Calculated properties

According to revPBE, SnHfO₄ (space group Pnc2) (on the lattice of SnGeO4) has a calculated band gap of 3.94 eV.
According to LAK, PbCdTe₂ (space group P4/mmm) has a volume of 33.9 Å³/atom.
According to PBE+D3(BJ), SbInSe2Te (space group R3m) has a lowest optical phonon at the zone centre (negative if imaginary) of 44.53 cm⁻¹.
At the optB88-vdW level, Sr₂PbSnO₆ (space group C2/m) (+1.5% biaxial strain in the (001) plane) shows a volume of 15.1 Å³/atom.